SCAN+rVV10 run on orthorhombic Sr₄FeSbO₈ [Cmmm, #65] (remark: not the ground state) finished: largest atomic spin magnetic moment = 4.108 μB
r2SCAN run on orthorhombic K₂TiF₅ (100) [Immm, #71], t_film = 9.9 Å finished: largest atomic spin magnetic moment = 0.779 μB